phoenicochroite (dilead chromate oxide), Tl on the Pb site (Tl_Pb); r2SCAN; defect's Huang-Rhys factor 20.3; room-temperature width of the acceptor's emission band 0.52 eV
Rb2Pb2O3 [I2_13, cubic], N on the O site (N_O); r2SCAN; defect's Huang-Rhys factor 15.8; room-temperature width of the emission band 0.43 eV
Cs2Th(AsO4)2 [I4_1/amd, tetragonal], Ge on the As site (Ge_As); the study of a defect (r²SCAN, along one configuration coordinate); defect's Huang-Rhys factor 30.4
As2O5 [P212121], Ge on As's site; the study of a defect (r²SCAN, along one configuration coordinate); defect's Huang-Rhys factor 20.3